Simulation summary

B2* on Ru(0001); r2SCAN+rVV10//rev-vdW-DF2 (remark: the same calculation in rev-vdW-DF2 missed its lab check); formation energy (reference species: BH$_{3}$(g), H$_{2}$(g)): -2.63 eV
Mo((CH3)3CN)2(CH3NCH2)(N(CH3)2) adsorbed on Mo(110) precovered with 14.3 Si per nm², A = 1.75 nm²; r2SCAN+rVV10//rev-vdW-DF2 (remark: the same calculation in rev-vdW-DF2 missed its lab check on clean surfaces; the surface itself rearranges; an adsorbed state may be short-lived); reaction energy to form it from solid molybdenum and gaseous CH$_{4}$, NH$_{3}$ and H$_{2}$: 9.46 eV; change in E$_{ads}$ with respect to the pristine surface (positive = less strongly bound): 2.89 eV
interstitial O$_{2}$ in low-density a-InGaZnO$_{4}$ (5.24 g/cm³), E$_{F}$ at the conduction band minimum, O$_{2}$ gas reservoir, average for sites adjoining voids; r2SCAN (remark: a learned potential made the glass; not checked against measurements, and a related check on crystals missed; without dispersion); formation energy of the defect in the 0 charge state: -0.13 eV; formation energy of the defect in the -1 charge state: -0.28 eV; formation energy of the defect in the -2 charge state: -0.50 eV
C* on Rh(211) with 7.5 pre-adsorbed O* per nm², A = 1.07 nm²; r2SCAN+rVV10//rev-vdW-DF2 (remark: the same calculation in rev-vdW-DF2 missed its lab check on clean surfaces; the layer rearranges into a higher form than its reference, and a lower one may exist; the slab's lower magnetic state isn't used); formation energy (reference species: CH$_{4}$(g), H$_{2}$(g)): 1.45 eV; change in E$_{ads}$ with respect to the pristine surface (positive = less strongly bound): 0.52 eV